Calculated properties

[DFT-r2SCAN] Ba3ZrFe2O9 [P-3m1, trigonal], sulfur-for-oxygen substitution (next to 2 Fe), 11.1% S (remark: doubtful: the moment doesn't fit the electron count, so bands are partly filled on this k-mesh): cell spin magnetic moment = 8.215 μ_B, largest on-site spin moment = 3.438 μ_B
[DFT-r2SCAN] TiCoAgAl [P4mm, tetragonal]: volume per atom = 14 Å³ per atom
[DFT-PBEsol] CdBi2 [I4122, tetragonal], indium-for-cadmium substitution, 1 in 8: energy of substitution = -0.1 eV
[DFT-PBEsol] Ba3NF3 [P21/m, monoclinic], selenium-for-nitrogen substitution, 1 in 4: energy of substitution = -1.5 eV
[HSEsol] BaZnAlSi2 [I-4m2, tetragonal], (1 0 0) facet, 8.9 Å film: electronic density of states near the Fermi level (within about 0.2 eV) = 0.182 states/eV per atom
[HSE12] CuInSn [P42/mmc, tetragonal], (1 0 1) facet, 14.6 Å film: work function Φ = 4.2 eV
[PET-OMat-S (machine-learned potential)] Co2Ni [I4/mmm, tetragonal]: shear modulus (VRH average) = 95.38 GPa, Young's modulus (Voigt–Reuss–Hill average) = 241.9 GPa, elastic stiffness constant C11 = 336.6 GPa, elastic stiffness constant C12 = 53.70 GPa, elastic stiffness constant C13 = 135.0 GPa, elastic stiffness constant C33 = 245.1 GPa
[DFT (LDA)] LaIr2Ge2 [P4/nmm, tetragonal], (1 0 0) facet, 4.3 Å film (remark: doubtful: it includes the strain energy of another functional's geometry): specific surface energy = 1.5 J/m2
[DFT-HSE06] La5Pb3S [P63/mcm], Ga substituting for Pb, 1 in 12: energy of substitution = 0.8 eV
[DFT-r2SCAN] NiNbP2 [P63/mmc]: unit-cell edge length a = 3.376 angstrom, cell length c = 11.37 angstrom, theoretical density = 6.319 g/cm³, mean nearest-neighbour (NN) spacing = 2.358 angstrom, shortest interatomic distance = 2.298 angstrom; vs experimental value: NiNbP2 (orthorhombic, Pnma): density 6.25 g/cm³ (directly measured density)
[r²SCAN+SOC] Sc3Pd2Cu [P-3m1, trigonal], (10-10) facet, 11.9 Å film: work function Φ = 3.3 eV
[r²SCAN+D4] copper sulfate (CuSO4) [P21/m, monoclinic], sheet, 3 layers (remark: not the ground state): CBM depth below vacuum = 6.6 eV
[DFT-r2SCAN] LuPtAl [Pnma], (100) surface, 10.0 Å film: specific surface energy = 1.6 J/m2
[DFT-r2SCAN] CdZnTe2 [P1], Cu substituting for Zn (site 1 of 3), 1 in 6: energy of substitution = 1.4 eV
[DFT-HSE06] Mg7Sc7P2Se12 [P1, triclinic], far pair (remark: doubtful: it includes the strain energy of another functional's geometry): energy of the pair relative to the two isolated defects = 0.054 eV
[DFT-HSE06] Mg2NbPd3 [P4/mmm, tetragonal], (1 0 1) facet, 5.6 Å film (remark: doubtful: it includes the strain energy of another functional's geometry): specific surface energy = 1.6 J/m2